DFT results

compound; symmetry; theory; average Mg Bader charge [e]; average Pd Bader charge [e]; average Zn Bader charge [e]
MgPd2Zn2; P4/mbm; r²SCAN; 1.51; -0.96; 0.20